Calculated properties

Formula; System; Theory; Remark; Result
an O vacancy near the interface of SiO2 on Si(001) (model 2); 1.4 Å into the Si from interface 1, total charge 0, reaction: Si-Si + H2 → Si-H + H-Si; RPBE; "one path at one site in one model; may include a change elsewhere in the stack; not checked against measurements"; reverse barrier 1.68 eV
α-quartz SiO2(0001) with 9.7 F per nm²; etch step (*O)2SiF2 + ClF3(g) → (*O)SiF3 + *OClF2 (ClF3 breaking the Si-O back bond), 1.44 nm² cell; r²SCAN+rVV10; "this method missed its lab check on barriers; a lower path may exist; other bonds change too"; reverse barrier 0.60 eV
defect-free O site near the all-amorphous interface of HfO₂ on In₃GaZn₂O₈; 0.7 Å into the amorphous In3GaZn2O8 from interface 2, total charge +1, reaction: O-H → H on another O, sought towards the channel's middle; DFT-HSE06; "one path at one site in one model; the end is hardly a minimum; not checked against measurements"; "reverse barrier 0.02 eV; ΔE_rxn 0.24 eV"
hydroxylated MgO(111), with 13.1 bridging OH per nm²; etch step *Mg + *OH + HCl(g) → *Mg-Cl + H2O(g) (HCl turning OH into H2O), 0.91 nm² cell; r²SCAN+rVV10; "not checked against measurements; a barrierless path may exist; a higher saddle may lie on the way; the saddle covers only a later part of the step; the saddle covers only part of the step; the saddle may be that of another motion"; reverse barrier from the adsorbed products 0.74 eV
V_O near the interface of orthorhombic Hf₀.₅Zr₀.₅O₂ with its (100) face on amorphous SiO₂; 5.0 Å into the amorphous SiO2 from interface 1, total charge +1, reaction: Si-H-Si → Si-Si + H on a nearby anion; DFT-r2SCAN; "one path at one site in one model; the end differs between HSE06 and r2SCAN; not checked against measurements"; "reverse barrier 0.31 eV; ΔE_rxn 1.23 eV"
N3≡Ga• dangling bond near the Si₃N₄/GaN(11̄00) interface; 0.7 Å into the GaN from interface 1, total charge 0, reaction: Ga• + H2 → Ga-H + H; DFT-r2SCAN; "one path at one site in one model; the end was held apart, and is no minimum; a doubtful saddle; no saddle lies above both ends; not checked against measurements"; reverse barrier 0.00 eV
N dangling bond (backed by two Si) near the interface of nitrided SiO2 on Si0.75Ge0.25(110) strained to Si; 0.3 Å into the amorphous SiO2 from interface 2, total charge +1, reaction: N-H → bare N + H in a nearby bond; DFT-HSE06; "one path at one site in one model; the atom ends bonded to another, not bare; the bonds that change differ from those named; a carrier stays in the bands, so the reacting atoms have another charge; not checked against measurements"; "reverse barrier 2.51 eV; ΔE_rxn 0.73 eV"
V_O near the a-Al₂O₃/a-In₃GaZn₂O₈ interface; 1.4 Å into the amorphous Al2O3 from interface 2, total charge +2, reaction: H in the O vacancy + H on a nearby anion → the vacancy + H2; DFT-r2SCAN; "one path at one site in one model; the products have a lower arrangement; not checked against measurements"; reverse barrier 0.44 eV